Computed values

| Compound | System | Method | Remark | Result |
|---|---|---|---|---|
| 4H-SiC (P63mc) with B on 6.25% of the C sites (3.0×10²¹ cm⁻³) | periodic array of neutral dopants, site beside 4 Si (quasi-cubic), at the undoped r2SCAN lattice, site symmetry 3m, no spin-orbit coupling | LAK on r2SCAN geometries | not checked against measurements; another form is close in energy, and other methods may prefer it; its carriers are neither clearly free nor bound | shift of the conduction band edge on doping (aligned at the host's cores) 0.146 eV; spectral weight kept by the conduction band edge 98 %; share of the conduction band edge on B 2.1 %; spin splitting of the conduction band edge (minority minus majority) 0.010 eV |
| amorphous oxide with a metal composition of In:Ga:Zn = 2:1:1 | O atom (bonded to 2 In, 1 Ga and 1 Zn; 3.82 Å from the defect) at an O vacancy holding two H (charge 0; as two H on metals; the missing O was bonded to 2 In and 2 Zn; nearest metals Zn at 2.0 Å, In at 2.1 Å, In at 2.2 Å, Zn at 2.5 Å and Zn at 3.4 Å) | HSE06 on r2SCAN geometries | such values missed their lab check; a learned potential made the glass | quadrupole coupling C_Q of ¹⁷O 1.86 MHz |
| isolated Co⁰–Y⁰ atom pair | lowest electronic state found, classical scattering by the repulsive part of the potential, by centre-of-mass energy | scalar-relativistic MP2 | not checked against measurements; less sure, as one determinant describes the pair poorly; far from CCSD(T), as second order isn't enough | momentum-transfer cross section (at 100 eV) 3.53 Å²; momentum-transfer cross section (at 300 eV) 2.33 Å²; momentum-transfer cross section (at 1000 eV) 1.35 Å²; momentum-transfer cross section (at 3000 eV) 0.702 Å² |
| reaction CHCHCHCO* + O* → CCHCHCO* + OH* on the Ru(0001) surface | - | optB88-vdW//rev-vdW-DF2 | the same calculation in rev-vdW-DF2 missed its lab check | activation barrier from the separately adsorbed reactants 1.52 eV |